Calculated properties

With DFT (LDA), we obtain for rhombohedral Ca3SiO5 (under uniaxial strain of +0.5% in the [0001] direction) a calculated min. direct gap of 3.203 eV. Calculations on rhombohedral Cd5MgTe6 (R3) with DFT (r2SCAN) yield a low-frequency dielectric constant of 9.8. Calculations on tetragonal ordered PbS0.4Se0.6 (I4/mmm) (-1.5% biaxial strain parallel to (001)) with AM05 yield an E_strained − E_unstrained of 6.133 meV atom⁻¹ and an average in-plane stress (σxx + σyy)/2 (tensile > 0) of -2.460 GPa. With PBEsol+DMFT, we obtain for BaInFeF6 (P3m1) a calculated bandgap of 4.37 eV. Calculations on rhombohedral BiZn2S (R-3m) with r2SCAN+rVV10 yield a formation energy per atom of -0.24 eV per atom. With TPSS, we obtain for hexagonal AlNbTiC (P6_3mc) (remark: doubtful: it includes the strain energy of another functional's geometry) a ΔE (vs. P-6m2 phase) of 1.68 meV atom⁻¹. With DFT (r2SCAN), we obtain for monoclinic PtTa4 (C2/m) a mean separation ⟨d⟩ between tantalum and its 14 closest neighbors of 3.007 angstrom. Calculations on rhombohedral NaCsS (R-3m) with DFT (r2SCAN) (remark: doubtful) yield a hole eff. mass (directional harmonic avg.) of 4.314 m_e.